crystal; symmetry; case; theory; work function φ [eV]
(111) full-Heusler Co2FeSi surface; -; top layer Fe, then Co; r²SCAN; 3.91
(001) Al1 C1 Y1 surface; Cmcm; top layer Al1 C1 Y1, then Al1 C1 Y1; r2SCAN+rVV10; 3.59
Ca2Cu5Al5; Pmmm; (010) surface, ending in half a plane of Al over CaCu3; r²SCAN; 3.98
TiNb5C4; C2/m; (001) surface, ending in Nb over Nb and C; r²SCAN; 3.65